DFT results

MgSn5O6 [Pmm2], sheet, 1 layer; PBE+D3(BJ) (remark: doubtful); harmonic mean of the directional hole effective masses 4.581 m₀
triclinic Cd8Zn4Se3S5Te4 [P1]; r²SCAN; harmonic mean of the directional hole effective masses 0.343 m₀; E_mix (ref. Cd2ZnSe2Te and Cd2ZnS2Te, both Cm) -0.360 meV per atom
Pb3BiSb5Te12, sheet; GGA-PBEsol; harmonic mean of the directional hole effective masses 0.280 m₀
tetragonal HfGeSnSiO8 [I-4m2]; GGA-PBEsol; harmonic mean of the directional hole effective masses 1.583 m₀
Al4P3As [Amm2]; GGA-PBEsol; harmonic mean of the directional hole effective masses 0.302 m₀; highest zone-center phonon frequency of the computed cell 426.4 1/cm
orthorhombic In3AlP4 [Amm2]; GGA-PBEsol; harmonic mean of the directional hole effective masses 0.191 m₀
monoclinic HfSSe [P21/m]; PBE+D3(BJ); harmonic mean of the directional hole effective masses 0.368 m₀
CdMnBr4, atomically thin sheet; GGA-PBEsol (remark: doubtful); harmonic mean of the directional hole effective masses 0.914 m₀